Relaxed structures from a DFT study of B on Ga's site next to Li on Ga's site in GaN (P63mc)

They can include metastable forms and reference structures, such as a clean host or a free molecule. Learned potentials proposed many of the starting structures, and made any amorphous part.

A periodic cell (BGa76LiN78, charge -2), relaxed in HSE06:
156
Lattice="11.1438 -2.7574 5.1846 -1.592 -8.2721 10.3692 6.3679 -5.5148 -10.3692" pbc="T T T"
N 7.947 -6.434 -8.412
Ga 6.358 -7.363 -7.768
N 6.364 -7.372 -5.801
N 9.546 -7.353 -5.818
N 12.726 -7.356 -5.816
N 4.779 -4.59 -5.848
Ga 9.537 -9.191 -5.177
Ga 4.774 -6.426 -5.194
Ga 7.952 -6.439 -5.185
Ga 11.148 -6.437 -5.188
Ga 6.318 -9.215 -5.126
N 9.504 -9.195 -3.221
N 12.722 -9.198 -3.221
N 15.913 -9.21 -3.211
N 7.933 -6.459 -3.229
N 4.775 -6.415 -3.237
N 11.131 -6.438 -3.229
N 3.182 -3.654 -3.238
N 6.367 -3.675 -3.244
N 6.173 -9.269 -3.144
B 4.815 -10.132 -2.621
Ga 7.881 -10.12 -2.595
Ga 11.121 -10.113 -2.591
Ga 14.324 -10.121 -2.582
Ga 6.325 -7.389 -2.59
Ga 9.538 -7.355 -2.588
Ga 12.732 -7.353 -2.591
Ga 15.928 -7.346 -2.649
Ga 4.771 -4.582 -2.595
Ga 7.952 -4.604 -2.593
N 4.795 -10.101 -0.91
N 7.96 -4.591 -0.65
N 6.38 -12.859 -0.637
N 7.963 -10.111 -0.642
N 11.144 -10.112 -0.636
N 14.331 -10.131 -0.615
N 3.193 -7.354 -0.64
N 12.738 -7.36 -0.632
N 6.368 -7.344 -0.639
N 9.554 -7.349 -0.635
N 4.774 -4.588 -0.64
N 11.152 -4.595 -0.648
N 3.181 -1.831 -0.637
Ga 4.745 -11.929 -0.112
Ga 6.336 -9.21 -0.078
Ga 7.967 -11.952 -0.004
Ga 11.173 -11.956 0.018
Ga 9.55 -9.191 -0.003
Ga 12.743 -9.203 0.005
Ga 4.777 -6.427 -0.003
Ga 7.96 -6.423 0.005
Ga 11.149 -6.425 0.009
Ga 14.331 -6.425 -0.016
Ga 3.181 -3.67 0.002
Ga 6.375 -3.671 0.005
Ga 9.558 -3.664 0.049
Ga 1.579 -0.907 -0.008
Ga 14.378 -11.978 0.056
N 4.793 -11.926 1.914
N 3.201 -9.2 1.904
N 6.358 -9.201 1.903
N 9.563 -3.74 1.934
N 9.534 -14.711 1.959
N 14.575 -12.072 2.035
N 7.986 -11.952 1.953
N 11.207 -11.943 1.967
N 9.564 -9.192 1.952
N 12.781 -9.234 1.961
N 11.173 -6.454 1.96
N 1.586 -6.437 1.962
N 4.771 -6.432 1.952
N 7.952 -6.444 1.956
N 3.175 -3.679 1.962
N 6.361 -3.681 1.955
Ga 6.369 -12.857 2.567
Ga 9.597 -12.872 2.585
Ga 12.844 -12.936 2.588
Ga 14.387 -10.182 2.59
Ga 4.781 -10.115 2.578
Ga 7.959 -10.108 2.566
Ga 11.164 -10.118 2.591
Ga 3.184 -7.365 2.573
Ga 6.368 -7.362 2.57
Ga 12.757 -7.374 2.588
Ga 9.559 -7.343 2.582
Ga 1.582 -4.595 2.608
Ga 4.781 -4.589 2.595
Ga 7.997 -4.563 2.581
Ga 11.117 -4.568 2.584
Ga 3.177 -1.832 2.593
Ga 6.403 -1.823 2.585
N 6.369 -12.87 4.536
N 9.561 -12.865 4.546
N 12.747 -12.869 4.546
N 1.589 -10.094 4.539
N 4.777 -10.104 4.539
N 7.956 -10.109 4.529
N 11.148 -10.108 4.546
N 3.18 -7.353 4.534
N 6.364 -7.36 4.533
N 9.553 -7.354 4.541
N 12.744 -7.361 4.546
N 7.954 -4.598 4.548
N 11.147 -4.601 4.549
N 14.325 -15.628 4.632
N 1.569 -4.588 4.571
N 4.765 -4.596 4.555
Ga 14.372 -11.979 5.1
Ga 12.764 -14.728 5.16
Ga 11.164 -11.952 5.177
Ga 4.775 -11.949 5.17
Ga 7.964 -11.948 5.177
Ga 3.182 -9.187 5.183
Ga 6.371 -9.191 5.188
Ga 9.551 -9.194 5.176
Ga 12.742 -9.199 5.185
Ga 1.583 -6.436 5.196
Ga 4.775 -6.438 5.181
Ga 7.958 -6.427 5.17
Ga 11.148 -6.429 5.174
Ga 6.372 -3.675 5.183
Ga 9.553 -3.644 5.165
N 12.717 -14.7 7.148
N 7.954 -11.949 7.135
N 11.143 -11.939 7.137
N 3.183 -9.187 7.137
N 6.373 -9.191 7.143
N 9.546 -9.195 7.126
N 1.612 -6.433 7.143
N 4.783 -6.438 7.139
N 7.957 -6.437 7.124
N 11.146 -6.44 7.131
Ga 9.551 -12.867 7.778
Ga 12.741 -12.864 7.756
Ga 1.565 -10.074 7.774
Ga 4.776 -10.109 7.778
Ga 7.967 -10.109 7.812
Ga 11.128 -10.103 7.799
Ga 6.38 -7.351 7.794
Ga 9.549 -7.355 7.763
Ga 3.186 -7.349 7.785
Ga -0.069 -7.242 7.775
N 4.777 -10.112 9.719
N 3.204 -7.352 9.74
N 6.399 -7.343 9.744
N 9.554 -7.344 9.688
N 7.985 -10.093 9.757
N 11.119 -10.086 9.755
Ga 11.131 -11.927 10.376
Ga 3.193 -9.195 10.377
Ga 6.376 -9.197 10.42
Ga 9.537 -9.121 10.489
N 11.122 -11.884 12.33
N 6.3 -9.165 12.299
N 9.65 -8.83 12.396
Li 7.972 -10.054 12.969

A periodic cell (BGa76LiN78), relaxed in HSE06:
156
Lattice="11.1438 -2.7574 5.1846 -1.592 -8.2721 10.3692 6.3679 -5.5148 -10.3692" pbc="T T T"
N 7.966 -6.443 -8.404
Ga 6.406 -7.376 -7.742
N 4.796 -4.597 -5.891
N 6.382 -7.368 -5.808
N 9.577 -7.35 -5.822
N 12.814 -7.342 -5.818
Ga 9.552 -9.189 -5.178
Ga 4.789 -6.428 -5.194
Ga 7.975 -6.428 -5.186
Ga 11.169 -6.427 -5.182
Ga 6.362 -9.205 -5.146
N 6.332 -9.218 -3.179
N 9.547 -9.187 -3.238
N 12.738 -9.189 -3.225
N 15.929 -9.208 -3.224
N 4.775 -6.431 -3.25
N 7.965 -6.437 -3.242
N 11.159 -6.432 -3.228
N 3.193 -3.672 -3.243
N 6.368 -3.685 -3.234
Ga 15.968 -7.326 -2.674
Ga 4.759 -10.198 -2.61
Ga 11.128 -10.106 -2.583
Ga 14.301 -10.12 -2.563
Ga 9.552 -7.354 -2.589
Ga 12.745 -7.351 -2.588
Ga 4.778 -4.603 -2.584
Ga 7.959 -4.606 -2.581
Ga 7.961 -10.112 -2.54
Ga 6.366 -7.354 -2.548
N 4.3 -10.808 -0.683
N 8.022 -10.141 -0.658
N 6.368 -7.277 -0.661
N 11.164 -10.104 -0.637
N 14.338 -10.116 -0.629
N 3.223 -7.431 -0.64
N 12.748 -7.352 -0.637
N 9.562 -7.346 -0.638
N 4.755 -4.58 -0.633
N 7.977 -4.573 -0.623
N 11.145 -4.584 -0.617
N 3.148 -1.802 -0.632
N 6.156 -12.755 -0.528
Ga 14.322 -11.96 0.003
Ga 7.907 -11.887 0.011
Ga 11.107 -11.943 -0.015
Ga 9.531 -9.203 -0.012
Ga 12.74 -9.194 0.006
Ga 4.811 -6.455 -0.003
Ga 7.939 -6.445 -0.013
Ga 11.143 -6.436 -0.002
Ga 14.346 -6.438 -0.017
Ga 3.182 -3.659 0.005
Ga 6.363 -3.683 -0.006
Ga 1.569 -0.863 0.025
B 4.899 -12.021 0.095
Li 6.591 -9.069 0.077
N 4.816 -11.983 1.687
N 11.129 -11.941 1.94
N 3.184 -9.212 1.944
N 1.604 -6.443 1.944
N 9.566 -14.71 1.961
N 14.334 -11.975 1.968
N 7.963 -11.95 1.96
N 6.37 -9.194 2.01
N 9.558 -9.185 1.955
N 12.749 -9.202 1.961
N 4.773 -6.429 1.957
N 7.966 -6.421 1.959
N 11.152 -6.429 1.959
N 3.183 -3.675 1.96
N 6.371 -3.672 1.958
N 9.56 -3.628 2.011
Ga 6.37 -12.858 2.545
Ga 4.819 -10.127 2.502
Ga 9.544 -12.863 2.585
Ga 12.708 -12.849 2.581
Ga 7.938 -10.092 2.572
Ga 11.137 -10.102 2.585
Ga 14.349 -10.126 2.587
Ga 3.2 -7.362 2.587
Ga 6.364 -7.385 2.563
Ga 9.548 -7.354 2.579
Ga 12.751 -7.359 2.578
Ga 1.602 -4.61 2.603
Ga 4.779 -4.601 2.59
Ga 7.961 -4.592 2.571
Ga 11.151 -4.594 2.579
Ga 3.201 -1.84 2.597
Ga 6.386 -1.837 2.588
N 14.654 -14.915 4.494
N 6.351 -12.868 4.507
N 9.534 -12.871 4.542
N 12.649 -12.814 4.531
N 4.761 -10.144 4.498
N 11.142 -10.092 4.545
N 3.183 -7.356 4.546
N 12.762 -7.379 4.537
N 6.353 -7.347 4.547
N 9.553 -7.342 4.548
N 4.787 -4.584 4.549
N 7.958 -4.587 4.543
N 11.164 -4.612 4.545
N 1.587 -10.108 4.551
N 7.968 -10.115 4.552
N 1.589 -4.6 4.559
Ga 6.353 -9.207 5.138
Ga 12.758 -14.602 5.196
Ga 4.775 -11.954 5.18
Ga 7.942 -11.951 5.17
Ga 14.27 -12.024 5.199
Ga 11.091 -11.919 5.189
Ga 3.196 -9.201 5.17
Ga 9.545 -9.191 5.181
Ga 12.767 -9.228 5.175
Ga 7.932 -6.479 5.183
Ga 11.179 -6.496 5.184
Ga 1.589 -6.443 5.203
Ga 4.77 -6.43 5.187
Ga 6.365 -3.661 5.199
Ga 9.568 -4.017 5.3
N 12.753 -14.703 7.127
N 7.954 -11.958 7.131
N 11.137 -11.952 7.141
N 3.185 -9.194 7.13
N 6.357 -9.194 7.114
N 9.552 -9.19 7.139
N 4.762 -6.431 7.144
N 7.956 -6.431 7.136
N 11.152 -6.441 7.134
N 1.568 -6.447 7.158
Ga 9.544 -12.865 7.788
Ga 12.732 -12.86 7.789
Ga 1.595 -10.105 7.777
Ga 4.774 -10.115 7.771
Ga 7.947 -10.115 7.753
Ga 11.152 -10.112 7.764
Ga 3.165 -7.354 7.787
Ga 6.351 -7.361 7.77
Ga 9.551 -7.353 7.772
Ga -0.032 -7.326 7.828
N 4.769 -10.11 9.731
N 7.954 -10.103 9.713
N 11.159 -10.116 9.709
N 3.135 -7.365 9.739
N 6.353 -7.351 9.729
N 9.551 -7.345 9.72
Ga 9.565 -9.197 10.303
Ga 7.96 -11.928 10.38
Ga 11.147 -11.937 10.385
Ga 3.176 -9.187 10.372
Ga 6.362 -9.189 10.361
N 9.585 -9.21 12.224
N 6.384 -9.183 12.33
N 11.144 -11.926 12.355
Ga 8.02 -10.033 12.927

A periodic cell (BGa76LiN78, charge +1, net moment 1 μB), relaxed in HSE06:
156
Lattice="11.1438 -2.7574 5.1846 -1.592 -8.2721 10.3692 6.3679 -5.5148 -10.3692" pbc="T T T"
N 7.969 -6.448 -8.421
Ga 6.364 -7.364 -7.784
N 6.37 -7.366 -5.832
N 9.555 -7.357 -5.799
N 4.763 -4.608 -5.834
N 12.722 -7.324 -5.728
Ga 6.357 -9.213 -5.194
Ga 9.552 -9.196 -5.168
Ga 4.771 -6.459 -5.206
Ga 7.952 -6.452 -5.189
Ga 11.129 -6.411 -5.137
N 6.365 -3.689 -3.289
N 6.371 -9.217 -3.237
N 9.553 -9.198 -3.222
N 12.734 -9.194 -3.212
N 15.919 -9.202 -3.235
N 4.786 -6.454 -3.249
N 7.948 -6.451 -3.236
N 11.129 -6.426 -3.196
N 3.203 -3.682 -3.225
Ga 4.789 -4.628 -2.67
Ga 4.767 -10.127 -2.6
Ga 7.962 -10.123 -2.595
Ga 11.145 -10.116 -2.572
Ga 14.326 -10.121 -2.581
Ga 6.365 -7.39 -2.61
Ga 9.547 -7.361 -2.588
Ga 15.91 -7.363 -2.608
Ga 12.731 -7.349 -2.585
Ga 7.94 -4.619 -2.639
N 6.371 -7.414 -0.651
N 4.994 -4.635 -0.699
N 7.701 -4.607 -0.665
N 6.385 -12.886 -0.632
N 4.774 -10.128 -0.633
N 7.971 -10.132 -0.638
N 11.126 -10.102 -0.626
N 14.329 -10.109 -0.636
N 12.724 -7.351 -0.629
N 3.2 -7.344 -0.642
N 9.529 -7.342 -0.635
N 11.064 -4.602 -0.614
N 3.24 -1.862 -0.639
B 6.344 -4.163 -0.299
Ga 4.779 -11.964 0.004
Ga 7.967 -11.953 0.003
Ga 11.194 -11.959 0.02
Ga 14.299 -11.975 -0.009
Ga 3.19 -9.192 0.007
Ga 6.368 -9.237 0
Ga 9.551 -9.191 0.005
Ga 12.734 -9.199 -0.003
Ga 4.804 -6.501 -0.016
Ga 7.929 -6.482 -0.01
Ga 11.13 -6.433 0.005
Ga 14.316 -6.438 -0.012
Ga 3.291 -3.697 -0.002
Ga 1.579 -0.935 -0.004
N 6.238 -3.086 0.671
N 4.789 -6.408 1.933
N 7.949 -6.411 1.935
N 3.209 -3.674 1.942
N 9.526 -3.671 1.948
N 9.529 -14.66 2.043
N 4.781 -11.951 1.97
N 7.96 -11.94 1.953
N 11.142 -11.926 1.977
N 14.337 -11.942 1.958
N 3.188 -9.182 1.972
N 6.365 -9.187 1.96
N 9.547 -9.176 1.956
N 12.742 -9.185 1.955
N 1.594 -6.432 1.952
N 11.149 -6.435 1.96
N 6.342 -3.495 1.986
Ga 6.379 -12.877 2.578
Ga 12.747 -12.86 2.606
Ga 9.556 -12.803 2.641
Ga 4.775 -10.109 2.591
Ga 7.966 -10.102 2.586
Ga 11.148 -10.095 2.596
Ga 14.328 -10.12 2.578
Ga 12.743 -7.356 2.59
Ga 3.183 -7.339 2.583
Ga 6.371 -7.344 2.582
Ga 9.554 -7.343 2.591
Ga 1.594 -4.598 2.587
Ga 4.748 -4.599 2.62
Ga 7.976 -4.587 2.588
Ga 11.128 -4.592 2.577
Ga 3.173 -1.846 2.636
Ga 6.399 -1.675 2.722
N 6.381 -12.883 4.533
N 1.557 -10.11 4.55
N 7.974 -10.109 4.537
N 3.191 -7.333 4.536
N 6.379 -7.33 4.527
N 9.569 -7.34 4.54
N 12.816 -7.342 4.548
N 1.603 -4.595 4.541
N 4.791 -4.586 4.545
N 7.943 -4.578 4.527
N 11.15 -4.604 4.536
N 14.337 -15.633 4.572
N 9.549 -12.846 4.582
N 12.736 -12.836 4.586
N 4.775 -10.1 4.58
N 11.154 -10.09 4.551
Ga 4.775 -11.988 5.091
Ga 3.133 -9.164 5.12
Ga 6.415 -9.156 5.132
Ga 12.753 -14.682 5.2
Ga 7.953 -11.94 5.199
Ga 11.148 -11.927 5.21
Ga 9.564 -9.18 5.19
Ga 12.749 -9.187 5.185
Ga 1.584 -6.432 5.188
Ga 4.786 -6.429 5.193
Ga 7.974 -6.418 5.185
Ga 11.178 -6.44 5.179
Ga 6.369 -3.657 5.216
Ga 9.552 -3.676 5.183
N 3.171 -9.186 7.122
N 6.392 -9.169 7.111
N 9.547 -9.191 7.131
N 1.601 -6.451 7.149
N 4.773 -6.435 7.133
N 7.964 -6.433 7.123
N 11.155 -6.441 7.13
N 12.735 -14.699 7.157
N 7.925 -11.956 7.15
N 11.123 -11.941 7.163
Ga 4.795 -10.101 7.289
Ga 9.527 -12.858 7.804
Ga 12.719 -12.862 7.774
Ga 1.589 -10.119 7.764
Ga 7.965 -10.111 7.824
Ga 11.134 -10.1 7.791
Ga -0.009 -7.356 7.773
Ga 9.548 -7.357 7.778
Ga 3.199 -7.348 7.783
Ga 6.373 -7.331 7.83
N 7.975 -10.149 9.708
N 11.149 -10.108 9.742
N 3.219 -7.404 9.746
N 9.549 -7.364 9.727
N 6.357 -7.301 9.715
Ga 7.861 -11.895 10.369
Ga 11.089 -11.943 10.366
Ga 9.505 -9.218 10.361
Ga 3.025 -9.118 10.541
Li 6.542 -9.09 10.497
N 11.144 -11.959 12.329
N 9.548 -9.206 12.328
N 6.362 -9.153 12.443
Ga 7.923 -10.081 12.964

A periodic cell (BGa76LiN78), relaxed in HSE06:
156
Lattice="11.1438 -2.7574 5.1846 -1.592 -8.2721 10.3692 6.3679 -5.5148 -10.3692" pbc="T T T"
N 7.962 -6.445 -8.415
Ga 6.363 -7.362 -7.784
N 6.368 -7.365 -5.826
N 9.546 -7.358 -5.788
N 4.761 -4.612 -5.835
N 12.728 -7.333 -5.735
Ga 6.361 -9.214 -5.189
Ga 4.767 -6.461 -5.198
Ga 7.95 -6.449 -5.176
Ga 11.132 -6.416 -5.148
N 6.36 -3.691 -3.281
N 6.381 -9.22 -3.231
N 9.556 -9.203 -3.225
N 12.73 -9.201 -3.216
N 15.913 -9.205 -3.24
N 4.787 -6.45 -3.24
N 7.946 -6.44 -3.22
N 11.129 -6.429 -3.2
N 3.2 -3.691 -3.223
Ga 4.775 -10.126 -2.594
Ga 7.971 -10.139 -2.586
Ga 11.143 -10.128 -2.571
Ga 14.324 -10.124 -2.582
Ga 6.368 -7.391 -2.6
Ga 9.545 -7.364 -2.587
Ga 12.729 -7.354 -2.589
Ga 15.91 -7.365 -2.612
Ga 4.786 -4.625 -2.636
Ga 7.93 -4.607 -2.599
N 4.984 -4.628 -0.662
N 6.396 -12.898 -0.627
N 7.985 -10.175 -0.629
N 4.781 -10.132 -0.627
N 11.122 -10.127 -0.622
N 14.327 -10.118 -0.634
N 6.374 -7.426 -0.648
N 12.719 -7.361 -0.63
N 3.203 -7.343 -0.638
N 9.517 -7.345 -0.633
N 7.673 -4.575 -0.621
N 11.057 -4.604 -0.614
N 3.238 -1.878 -0.633
B 6.305 -3.992 -0.291
Ga 4.797 -11.971 0.009
Ga 8.018 -12.031 0.007
Ga 11.188 -12.006 0.021
Ga 14.294 -11.994 -0.004
Ga 6.385 -9.253 0.002
Ga 3.198 -9.189 0.013
Ga 9.547 -9.201 0.004
Ga 12.727 -9.214 -0.004
Ga 4.815 -6.485 -0.018
Ga 7.912 -6.449 -0.014
Ga 11.122 -6.436 0.002
Ga 14.312 -6.445 -0.007
Ga 3.277 -3.704 -0.01
Ga 1.615 -0.949 -0.001
N 6.232 -2.73 0.43
N 6.307 -3.444 1.836
N 4.786 -6.395 1.93
N 7.94 -6.381 1.933
N 3.178 -3.663 1.936
N 9.542 -3.653 1.942
N 4.783 -11.949 1.975
N 7.964 -11.944 1.958
N 11.143 -11.929 1.982
N 14.345 -11.94 1.964
N 3.19 -9.179 1.978
N 6.369 -9.182 1.962
N 9.544 -9.168 1.957
N 12.739 -9.19 1.955
N 1.591 -6.433 1.953
N 11.145 -6.433 1.957
N 9.527 -14.664 2.087
Ga 4.774 -4.537 2.542
Ga 7.936 -4.513 2.515
Ga 6.382 -12.878 2.581
Ga 12.751 -12.853 2.617
Ga 9.556 -12.824 2.636
Ga 4.778 -10.106 2.593
Ga 7.967 -10.107 2.583
Ga 11.142 -10.098 2.594
Ga 14.329 -10.119 2.584
Ga 12.736 -7.359 2.589
Ga 3.19 -7.327 2.582
Ga 6.368 -7.328 2.574
Ga 9.54 -7.326 2.584
Ga 1.592 -4.598 2.589
Ga 11.126 -4.589 2.579
Ga 3.172 -1.836 2.639
Ga 6.41 -1.693 2.702
N 6.378 -12.882 4.538
N 1.554 -10.116 4.549
N 7.972 -10.11 4.538
N 12.798 -7.355 4.545
N 3.192 -7.336 4.534
N 6.376 -7.329 4.521
N 9.562 -7.336 4.536
N 1.603 -4.602 4.547
N 4.795 -4.579 4.506
N 7.935 -4.564 4.487
N 11.156 -4.603 4.538
N 14.35 -15.631 4.579
N 9.548 -12.846 4.589
N 12.74 -12.829 4.599
N 4.774 -10.103 4.581
N 11.149 -10.093 4.551
Ga 4.771 -11.992 5.099
Ga 3.131 -9.168 5.122
Ga 6.414 -9.153 5.129
Ga 12.757 -14.685 5.189
Ga 7.952 -11.942 5.206
Ga 11.144 -11.928 5.214
Ga 9.56 -9.177 5.187
Ga 12.747 -9.192 5.185
Ga 1.591 -6.439 5.199
Ga 4.783 -6.419 5.178
Ga 7.968 -6.403 5.163
Ga 11.174 -6.439 5.178
Ga 3.191 -3.686 5.19
Ga 6.366 -3.662 5.205
Ga 9.552 -3.679 5.169
N 3.171 -9.201 7.116
N 6.393 -9.171 7.107
N 9.548 -9.189 7.13
N 4.771 -6.444 7.128
N 7.961 -6.431 7.112
N 11.149 -6.441 7.131
N 12.734 -14.701 7.153
N 7.919 -11.957 7.158
N 11.12 -11.941 7.168
N 1.619 -6.467 7.161
Ga 4.797 -10.104 7.296
Ga 9.522 -12.861 7.806
Ga 12.719 -12.863 7.773
Ga 1.59 -10.127 7.785
Ga 7.967 -10.109 7.828
Ga 11.134 -10.1 7.797
Ga 0.002 -7.363 7.781
Ga 3.214 -7.38 7.819
Ga 9.544 -7.354 7.776
Ga 6.374 -7.335 7.83
N 7.987 -10.142 9.706
N 11.153 -10.11 9.747
N 9.553 -7.363 9.728
N 6.365 -7.331 9.718
N 3.257 -7.528 9.778
Ga 7.837 -11.885 10.364
Ga 11.084 -11.948 10.369
Ga 9.505 -9.216 10.365
Li 6.438 -9.216 10.51
Ga 3.235 -9.393 10.567
N 11.148 -11.965 12.33
N 9.566 -9.202 12.332
N 6.383 -9.138 12.48
Ga 7.939 -10.071 12.968

A periodic cell (BGa76LiN78, charge +1, net moment 1 μB), relaxed in HSE06:
156
Lattice="11.1438 -2.7574 5.1846 -1.592 -8.2721 10.3692 6.3679 -5.5148 -10.3692" pbc="T T T"
N 7.965 -6.444 -8.405
Ga 6.406 -7.38 -7.74
N 4.797 -4.596 -5.893
N 6.382 -7.369 -5.805
N 9.577 -7.351 -5.819
N 12.817 -7.342 -5.82
Ga 9.55 -9.19 -5.174
Ga 4.79 -6.43 -5.192
Ga 7.974 -6.434 -5.181
Ga 11.17 -6.429 -5.181
Ga 6.362 -9.205 -5.143
N 6.334 -9.216 -3.167
N 9.545 -9.19 -3.23
N 12.739 -9.189 -3.227
N 15.93 -9.212 -3.226
N 4.778 -6.429 -3.245
N 7.962 -6.437 -3.234
N 11.158 -6.432 -3.229
N 3.194 -3.67 -3.247
N 6.369 -3.68 -3.241
Ga 15.957 -7.341 -2.673
Ga 4.753 -10.197 -2.623
Ga 11.132 -10.107 -2.585
Ga 14.3 -10.121 -2.563
Ga 9.554 -7.353 -2.589
Ga 12.744 -7.352 -2.59
Ga 4.776 -4.597 -2.589
Ga 7.959 -4.603 -2.583
Ga 7.962 -10.116 -2.537
Ga 6.364 -7.351 -2.546
N 4.311 -10.79 -0.684
N 8.01 -10.144 -0.633
N 11.161 -10.106 -0.639
N 14.339 -10.114 -0.63
N 3.219 -7.424 -0.643
N 12.748 -7.351 -0.64
N 6.359 -7.29 -0.636
N 9.56 -7.348 -0.637
N 4.756 -4.575 -0.637
N 7.975 -4.576 -0.625
N 11.145 -4.584 -0.62
N 3.149 -1.8 -0.636
N 6.158 -12.756 -0.528
Li 6.521 -9.113 -0.105
Ga 14.322 -11.958 0.001
Ga 7.912 -11.908 0.004
Ga 11.11 -11.944 -0.017
Ga 9.536 -9.202 -0.017
Ga 12.74 -9.192 0.002
Ga 4.797 -6.44 -0.01
Ga 7.944 -6.442 -0.018
Ga 11.145 -6.435 -0.005
Ga 14.345 -6.437 -0.02
Ga 3.18 -3.655 0.002
Ga 6.365 -3.68 -0.006
Ga 1.569 -0.867 0.023
B 4.901 -12.022 0.087
N 4.819 -11.983 1.687
N 11.128 -11.94 1.938
N 3.181 -9.207 1.933
N 1.604 -6.442 1.942
N 9.566 -14.715 1.959
N 7.966 -11.958 1.957
N 14.332 -11.971 1.966
N 9.566 -9.181 1.952
N 12.752 -9.198 1.956
N 4.768 -6.422 1.954
N 7.974 -6.414 1.956
N 11.153 -6.428 1.956
N 3.179 -3.673 1.958
N 6.372 -3.673 1.957
N 9.564 -3.624 2.009
N 6.375 -9.193 2.153
Ga 6.372 -12.869 2.55
Ga 4.738 -10.181 2.511
Ga 9.554 -12.877 2.585
Ga 12.708 -12.85 2.576
Ga 8.024 -10.139 2.591
Ga 11.154 -10.104 2.583
Ga 14.349 -10.123 2.582
Ga 3.193 -7.356 2.589
Ga 12.753 -7.356 2.576
Ga 6.368 -7.287 2.58
Ga 9.558 -7.348 2.582
Ga 1.6 -4.609 2.605
Ga 4.773 -4.585 2.591
Ga 7.968 -4.576 2.571
Ga 11.155 -4.592 2.577
Ga 3.199 -1.841 2.6
Ga 6.389 -1.837 2.588
N 14.666 -14.9 4.496
N 6.352 -12.87 4.507
N 9.533 -12.871 4.539
N 12.646 -12.814 4.526
N 1.59 -10.107 4.544
N 4.772 -10.139 4.48
N 7.965 -10.113 4.546
N 11.141 -10.091 4.541
N 3.184 -7.354 4.543
N 6.355 -7.353 4.538
N 12.762 -7.377 4.534
N 9.553 -7.342 4.546
N 4.787 -4.584 4.549
N 7.957 -4.591 4.541
N 11.164 -4.613 4.543
N 1.589 -4.6 4.562
Ga 12.759 -14.601 5.193
Ga 4.777 -11.964 5.179
Ga 7.942 -11.962 5.174
Ga 14.256 -12.015 5.183
Ga 11.088 -11.918 5.186
Ga 3.189 -9.195 5.168
Ga 6.356 -9.207 5.156
Ga 9.554 -9.185 5.185
Ga 12.763 -9.222 5.173
Ga 7.94 -6.476 5.186
Ga 11.182 -6.494 5.184
Ga 1.586 -6.44 5.205
Ga 4.762 -6.425 5.19
Ga 6.366 -3.659 5.199
Ga 9.568 -4.024 5.299
N 12.755 -14.703 7.125
N 7.954 -11.956 7.128
N 11.134 -11.95 7.137
N 3.189 -9.196 7.123
N 6.358 -9.194 7.113
N 9.551 -9.19 7.137
N 4.765 -6.433 7.141
N 7.955 -6.433 7.134
N 11.151 -6.442 7.133
N 1.57 -6.446 7.163
Ga 9.544 -12.865 7.787
Ga 12.719 -12.862 7.785
Ga 1.596 -10.105 7.773
Ga 4.773 -10.115 7.773
Ga 7.95 -10.116 7.757
Ga 11.152 -10.112 7.764
Ga 3.169 -7.357 7.783
Ga 6.353 -7.36 7.773
Ga 9.552 -7.352 7.774
Ga -0.032 -7.328 7.825
N 4.771 -10.11 9.729
N 7.954 -10.103 9.712
N 11.16 -10.116 9.708
N 3.139 -7.367 9.735
N 6.354 -7.351 9.728
N 9.552 -7.344 9.721
Ga 9.566 -9.197 10.301
Ga 7.962 -11.928 10.378
Ga 11.147 -11.937 10.382
Ga 3.178 -9.191 10.37
Ga 6.364 -9.189 10.361
N 9.587 -9.209 12.222
N 6.386 -9.183 12.33
N 11.146 -11.926 12.352
Ga 8.023 -10.029 12.925
